First-principles data

## La(111) deposited on TiN(001)
r2SCAN+rVV10 results
interfacial cleavage energy: 1.97 J m⁻²
work of adhesion (capped at twice the metal surface energy): 1.70 J m⁻²
contact angle: 0 degrees
equilibrium interfacial distance d0: 2.55 Å

## orthorhombic AuSn4(001)/zircon-type ZrSiO4(100) interface
r2SCAN+rVV10 results
remark: this method failed a lab check: work of separation
work of separation (WoS): 0.51 J m⁻²

## F-43m AlAs(110) on I-42d ZnSnP2(110)
r2SCAN+rVV10 results
interfacial separation energy per unit area: 1.95 J m⁻²
smallest atom-to-atom distance between the two slabs: 2.35 Å
interface dipole: -0.11 eV

## P63/mmc Cd(0001) on Pnma YScO3(100)
r2SCAN+rVV10 results
remark: this method failed a lab check: work of separation
work of separation (WoS): 0.71 J m⁻²